DFT results

Crystal  Space group  System  Theory  Remark  Result
Ni2Au2Sn3  Amm2  -  LDA  -  average DOS within approximately ±0.2 eV of the Fermi level 0.552 states/eV per atom
CaIr2Pb7  I4/mmm  on the lattice of CaIr2In7  PBEsol  -  average DOS within approximately ±0.2 eV of the Fermi level 0.425 states/eV per atom
Nb2TiTa5  Imm2  -  PBEsol  -  average DOS within approximately ±0.2 eV of the Fermi level 1.440 states/eV per atom
Y2Cr2C3  C2/m  +2% biaxial strain in the (001) plane  PBEsol  -  average DOS within approximately ±0.2 eV of the Fermi level 0.673 states/eV per atom; strain energy 8.781 meV atom⁻¹; avg. in-plane stress (+ = tension) 5.191 GPa
HfAuZn4  F-43m  -  PBEsol  -  average DOS within approximately ±0.2 eV of the Fermi level 0.809 states/eV per atom
YbNi2Ge2  I4/mmm  -1.5% uniaxial strain along [001]  WC  -  average DOS within approximately ±0.2 eV of the Fermi level 1.546 states/eV per atom
Sr3Al  P4/mmm  -  HSE12s  -  average DOS within approximately ±0.2 eV of the Fermi level 0.687 states/eV per atom; mean Fermi velocity ⟨vF⟩ 3.783 10⁵ m/s; GH 11.87 GPa; E_VRH 28.98 GPa; elastic constant C11 32.82 GPa; elastic constant C12 9.97 GPa
Y2CuZn4Ga3  P-4m2  -  rev-vdW-DF2  -  average DOS within approximately ±0.2 eV of the Fermi level 0.347 states/eV per atom
WNi8  I4/mmm  +1.2% uniaxial strain along [100]  HSE06  -  average DOS within approximately ±0.2 eV of the Fermi level 0.579 states/eV per atom; strain energy 1.281 meV atom⁻¹; tension-positive uniaxial stress 2.782 GPa
Mg3LiHg2  P4/mmm  -  r2SCAN  -  average DOS within approximately ±0.2 eV of the Fermi level 0.240 states/eV per atom
In2Se  Fmm2  on the lattice of In2Te  vdW-DF3-opt1  -  average DOS within approximately ±0.2 eV of the Fermi level 0.152 states/eV per atom; mean Fermi velocity ⟨vF⟩ 5.504 10⁵ m/s
MnP-type PdSi  Pnma  -  LDA  -  average DOS within approximately ±0.2 eV of the Fermi level 0.248 states/eV per atom
CrMoN2  P4/mmm  at 9 GPa  r2SCAN  doubtful  average DOS within approximately ±0.2 eV of the Fermi level 0.473 states/eV per atom; mean Fermi velocity ⟨vF⟩ 4.664 10⁵ m/s; spin polarization near EF -15.19 %; largest local magnetic moment (spin contribution) 2.624 Bohr magnetons
Sr3ScPt4  P4/mmm  -  LDA (VWN)  doubtful  average DOS within approximately ±0.2 eV of the Fermi level 0.409 states/eV per atom
V7Cu  I4/mmm  -  LDA  -  average DOS within approximately ±0.2 eV of the Fermi level 1.223 states/eV per atom
BaZnCd6  P4/mmm  -1% biaxial strain in the (110) plane  PBEsol  -  average DOS within approximately ±0.2 eV of the Fermi level 0.473 states/eV per atom; strain energy 0.797 meV atom⁻¹; avg. in-plane stress (+ = tension) -0.602 GPa